DFT results

formula & system & theory & remark & stable charge with the Fermi level at the VBM of amorphous InGaZnO4 [e] & stable charge with the Fermi level at the CBM of amorphous InGaZnO4 [e] \\
\hline
S-decorated O vacancy near the interface of amorphous SiO$_{2}$ on amorphous InGaZnO$_{4}$ (interface model 2) & z = 0.4 Å into amorphous SiO$_{2}$, with z = 0 at interface 1 & TASK & one site in one model; shallow levels aren't counted; includes a wider rearrangement of the stack & 3 & 0.00 \\
interstitial H near the interface of amorphous Al2O3 on amorphous InGaZnO4 & 4.5 Å into the amorphous InGaZnO4 from interface 1, bonded to 1 O at charge +1, bonded to 1 Ga at charge -1 & TASK & one site in one model; shallow levels aren't counted; its depth differs with its charge & 1 & -1 \\